Computed values

| Formula | Space group | System | Functional | Remark | Result |
|---|---|---|---|---|---|
| amorphous In-Ga-Zn-O (In:Ga:Zn = 1:2:1) | - | Ga atom (bonded to 5 O at 1.87 to 2.08 Å), pristine structure from quench run 7 | HSE06 on r2SCAN geometries | such values missed their lab check; a learned potential made the glass | quadrupole coupling C_Q of ⁷¹Ga -20.2 MHz |
| RhSi | Pnma | Ar trapped at a vacancy of Rh, Ar next to 3 Rh and 5 Si, host Si displaced off the lattice sites, including the vacancy's formation, Ar taken from Ar gas, removed Rh referred to the pure element | r2SCAN+rVV10 on rescaled r2SCAN geometries | not checked against measurements | solution energy (without zero-point energy) 8.41 eV; solution energy (with zero-point energy from r2SCAN) 8.45 eV |
| HfF4(100) with a single extra HfF4 formula unit | - | reaction Hf* + 4 F* + CH3OH(g) → HfF3(OCH3)(g) + HF(g) at the added Hf atom (originally bonded to 6 F), 1.52 nm² supercell | HSE06-D3(BJ)//r2SCAN+rVV10 | r2SCAN+rVV10 missed its lab check on which materials etch | overall reaction energy per atom removed 2.01 eV |
| vtms adsorbed on Al/Cu-terminated θ-CuAl2(101) | - | vtms: vinyltrimethylsilane, SiC5H12 | rev-vdW-DF2 | this method missed its lab check | adsorption energy (negative if bound) -0.89 eV; formation energy (against CH4(g), SiH4(g) and H2(g)) 2.25 eV |
| gas-phase ion-pair formation e⁻ + CoH(iPr-amd) → Co(iPr-amd)⁺ + H⁻ + e⁻ | - | iPr-amd: N,N'-diisopropylacetamidinato | PBE0-D3(BJ)//ωB97X-D3(BJ) | not checked against measurements | thermochemical threshold energy at 0 K 8.18 eV |
| gaseous Rh(CO)2(NO) | - | name: dicarbonyl(nitrosyl)rhodium | binary-encounter-Bethe (BEB) theory on G0W0 levels//ωB97X-D3(BJ) | not checked against measurements | electron-impact ionization rate coefficient (Maxwellian electrons, kT = 2 eV) 6.3e-16 m³/s; electron-impact ionization rate coefficient (Maxwellian electrons, kT = 3 eV) 4e-15 m³/s; electron-impact ionization rate coefficient (Maxwellian electrons, kT = 5 eV) 2.2e-14 m³/s; electron-impact ionization rate coefficient (Maxwellian electrons, kT = 10 eV) 1.1e-13 m³/s |
| rhombohedral LaAlO3 | R-3c | interstitial H next to interstitial H, charge 0, atom: O with 2 Al at 1.91 Å and 4 La at 2.45 to 3.10 Å, 2.1 Å from the defect | HSE06 ΔSCF on r2SCAN geometries | such values missed their lab check | core-level O 1s binding-energy shift (relative to the perfect crystal) -0.23 eV |
| alpha-quartz silica | - | Sn_Si-O_i, most stable geometry for each charge state | DD-r2SCAN | not checked against measurements | transition level above valence band (+1/0) 3.44 eV; pressure coefficient of the transition level's height above the valence band (+1/0) 5 meV/GPa; pressure coefficient of the transition level's depth below the conduction band (+1/0) 124 meV/GPa |
| iridium | Fm-3m, No. 225 | solute element Mo at the (111)-oriented free surface, Mo adsorbed against a close-packed step (type B, triangular microfacet), adatom spacing 8.1 Å along the step, unreconstructed vicinal (332) with 12.5 Å terraces | RPBE on rescaled PBEsol geometries | - | magnetic moment of Mo 0.0 μB |
| the gas-phase dissociative electron attachment e⁻ + CrCp(CO)2(NO) → CrCp(CO)2⁻ + NO | - | - | PBE0-D3(BJ)//ωB97X-D3(BJ) | not checked against measurements; the double hybrid and the other functionals disagree; a ground state's spin is unsure | thermochemical threshold energy at 0 K 1.38 eV |
| RhCl(CO)2 adsorbed on (110)-oriented, Al/Rh-terminated RhAl after prior adsorption of 5.9 CH3 per nm² | - | supercell area of 1.01 nm² | optB88-vdW//rev-vdW-DF2 | the same calculation in rev-vdW-DF2 missed its lab check on clean surfaces; it may split as it lands; an adsorbed state may be short-lived | change in adsorption energy from the clean surface (positive if weaker) 0.62 eV |
| a single Ti adatom on monolayer 1T-ZrS2 | - | - | rev-vdW-DF2 | the same calculation in r2SCAN+rVV10 missed its lab check on metal adatoms | adsorption energy from the free atom (negative if bound) -5.177 eV |
| Ir(111)/bcc Ta(110) CSL heterointerface containing Mn | - | Γ = 1/0.77 atoms/nm², 6:5 interface supercell, twisted by 19.5°, Ta lattice strained 0.8% and -1.3% | RPBE | not checked against measurements; an idealized interface, with no sites tried inside the Ta | segregation energy from a substitutional site in bulk Ir (negative if bound) (most stable site) -0.02 eV |
| tin adatom on a single layer of InSe in vacuum, with no substrate | - | - | r2SCAN+rVV10 | such values missed their lab check | transition level above valence band (0/-1) 2.23 eV; transition level below conduction band (0/-1) -0.16 eV; transition level relative to the vacuum level (0/-1) -4.04 eV |
| cubic diamond (carbon) | - | Zr_C defect, charge +1, spin 1/2, about Cs symmetry, nucleus: C with 4 C at 1.51 to 1.55 Å, 2.25 Å from the atom with the most spin, mean of 2 alike | r2SCAN on HSE06 geometries | in a test radical the isotropic part was over 25% off the all-electron value | isotropic ¹³C hyperfine coupling a 9.16 MHz; axial ¹³C hyperfine coupling b (A∥ = a + 2b) 2.05 MHz |
| aqueous InF2(H2O)-OIn(OH)2(H2O) + HF2⁻ reaction (In–O cleavage, In2O3 cluster model) | - | pathway with the entering group first bound to the metal, at 1 M etchant with 3 more explicit waters | PBE0-D3(BJ)/SMD//B3LYP-D4 | this method missed its lab check; the metal has fewer neighbors than in many solids, so may react far more easily than its film; the metal may hold too few waters; ωB97M-V's barriers on metals are below measured ones; forms with a further bridge, which can be much lower, were left out | Gibbs energy barrier at 25 °C (largest rise from the reactants or any minimum reached first) 49.6 kJ/mol; log10 of the Eyring rate per bond in s⁻¹ (25 °C, 1 mol/L of etchant) 4.1 |
| reaction Ni(Me-amd)2(g) + 4 Zn(C2H5)2(g) → Ni(s) + 4 Zn(g) + 10 C2H4(g) + 4 HCN(g) + 7 H2(g) | - | Me-amd: N,N'-dimethylacetamidinate | RPBE//rev-vdW-DF2 | this method missed its lab check, putting depositions too far uphill | electronic reaction energy 12.80 eV; reaction free energy with each gas at 1 bar (200 °C) -2.04 eV; reaction free energy with each gas at 1 bar (300 °C) -4.67 eV; reaction free energy with each gas at 1 bar (400 °C) -7.30 eV |
| bare β-Ga2O3(010) | - | ordered monolayer of the phosphonic acid C6H7O3P (R-PO(OH)2 → RPO3H* + H*, R = phenyl, H* on a surface anion), 1.46 molecules per nm², 1 per cell | r2SCAN+rVV10 on rev-vdW-DF2 geometries | not checked against measurements; the uncoated surface has a lower, rebuilt form; protons moved, so the layer isn't quite the equation's product | reaction energy per molecule (from the uncoated surface and the gas, negative if favourable) -4.97 eV |
| HfO2 in the tetragonal P42/nmc structure with La replacing 6.25% of the cations, charge-balanced by vacancies on 1.56% of the O sites | - | ε_xx = ε_yy = 0% referred to the polar phase's (111) plane, this phase's own lowest-energy orientation, one SQS realization, Hf30La2O63 | r²SCAN | not checked against measurements; the tetragonal cell is distorted, and is tetragonal only on average | theoretical band gap (counting any defect levels) 4.7 eV |
| bixbyite indium oxide | - | C_O-Ti_In, charge +2, spin 1/2, on the In site with 6 O at a mean 2.19 Å, about C1 symmetry, nucleus: In with 5 O at 2.16 to 2.20 Å and 1 C at 2.40 Å, 2.4 Å from the atom with the most spin | DD-PBE0 on HSE06 geometries | the isotropic part lacks core polarization | isotropic ¹¹⁵In hyperfine coupling a 384 MHz; axial ¹¹⁵In hyperfine coupling b (A∥ = a + 2b) 26.2 MHz |
| InGaZnO4 in non-crystalline form | - | one N2 molecule, at one cell's bottleneck, in a ring of 4 Ga, 1 In, 1 Zn and 6 O atoms, centred 1.24 Å from the nearest atom of the undisturbed glass, closest contact N to O 2.04 Å | r2SCAN+rVV10 | a learned potential made the glass; bonds of the glass change; a lower path may be missing | length of the hop over the barrier 1.9 Å; largest net move of an atom of the glass in the hop over the barrier 1.8 Å; barrier of that single hop from its shallower side (at coarser settings) 1.16 eV; barrier of that single hop from its deeper side (at coarser settings) 1.49 eV |
| Hf(NH3)I2 adsorbed on the Hf/N-terminated HfN(100) surface | - | - | optB88-vdW//rev-vdW-DF2 | the same calculation in rev-vdW-DF2 missed its lab check | formation energy (against Hf(s), HI(g), NH3(g) and H2(g)) -5.37 eV |
| amorphous In-Ga-Zn-O (In:Ga:Zn = 2:3:1) | - | In atom (bonded to 6 O at 2.09 to 2.45 Å), pristine structure from quench run 5 | r²SCAN | such values missed their lab check, which had only other elements; a learned potential made the glass | quadrupole coupling C_Q of ¹¹⁵In 271 MHz; field-gradient asymmetry η 0.64 |
| Al3Zr | Pm-3m | interstitial N next to a vacancy of Al | r²SCAN | not checked against measurements | formation energy relative to that of N's most stable site (extreme Al-rich limit, where a native defect costs no energy) 0.69 eV; formation energy relative to that of N's most stable site (extreme Zr-rich limit, where a native defect costs no energy) 0.00 eV; formation energy relative to that of N's most stable site (chemical potentials midway between their two extremes) 0.09 eV |